Computed values

1. amorphous Ga-Zn-O with Ga:Zn = 1:5, Zn atom (bonded to 4 O and 1 H; to 4 O without the defect; 2.24 Å from the defect) at interstitial H (charge -1; as H on metal; nearest metals Zn at 1.7 Å, Ga at 1.8 Å, Zn at 2.2 Å, Zn at 3.0 Å and Zn at 3.1 Å): HSE06 on r2SCAN geometries (remark: such values missed their lab check; a learned potential made the glass; usually not the lowest form at this charge; the sign means little, as η is near 1) ⁶⁷Zn NQCC (C_Q) 18.8 MHz
2. Zn4SeS3 (space group P-43m), interstitial Mo, an ordered alloy: DD-RSH-CAM (remark: a lower state may be missing; less sure for a partly filled d or f shell; a charge may not be stable; this method missed its lab check) (0/-1) defect level above the top of the valence band 3.69 eV, (0/-1) defect level below the bottom of the conduction band 0.01 eV